First-principles data

At the LAK on r2SCAN geometries level, an O atom (bonded to 3 In and 1 Zn; 3.70 Å from the defect) at an O vacancy holding two H (charge 0; as two H on metals; the missing O was bonded to 1 In and 2 Zn; nearest metals Zn at 1.9 Å, In at 2.1 Å, Zn at 2.1 Å, Zn at 2.8 Å and Zn at 3.0 Å) in amorphous In-Ga-Zn oxide (In:Ga:Zn = 5:1:6) (remark: such values missed their lab check; a learned potential made the glass; includes a lasting rearrangement of the glass) shows a ¹⁷O quadrupolar coupling constant C_Q of 2.63 MHz.

According to r²SCAN, an O atom (bonded to 4 In; 3.52 Å from the defect) at interstitial H (charge +1; as a hydroxyl; nearest metals Zn at 2.3 Å, Zn at 2.4 Å, In at 2.5 Å, Zn at 2.5 Å and Zn at 2.6 Å) in amorphous InZnO_x (In/Zn = 1/2) (remark: such values missed their lab check; a learned potential made the glass) has a ¹⁷O quadrupolar coupling constant C_Q of 1.47 MHz and an EFG tensor asymmetry of 0.71.

According to LAK on r2SCAN geometries, an O atom (bonded to 3 In and 1 Ga; 2.57 Å from the defect) at an O vacancy (charge +2; the missing O was bonded to 2 In and 2 Ga; nearest metals In at 2.1 Å, Ga at 2.2 Å, In at 2.2 Å, Ga at 2.5 Å and Ga at 3.7 Å) in amorphous InGaO_x (In/Ga = 2/1) (remark: such values missed their lab check; a learned potential made the glass) has a ¹⁷O quadrupolar coupling constant C_Q of 2.70 MHz.

At the r²SCAN level, an O atom (bonded to 2 Ga and 1 Zn; 2.97 Å from the defect) at an O vacancy with one H 2.1 Å away (charge -1; as H on metal; the missing O was bonded to 1 Ga and 2 Zn; the metals nearest to the vacant site are Ga at 1.5 Å, Zn at 1.6 Å, Zn at 1.9 Å, Ga at 3.3 Å and Zn at 3.4 Å) in amorphous oxide with a metal composition of In:Ga:Zn = 1:1:4 (remark: such values missed their lab check; a learned potential made the glass; it may ionize in a larger cell; metals trap two of the electrons, and in HSE06 such forms are almost never as stable as charge +1) shows a ¹⁷O quadrupolar coupling constant C_Q of 4.53 MHz and an EFG tensor asymmetry of 0.39.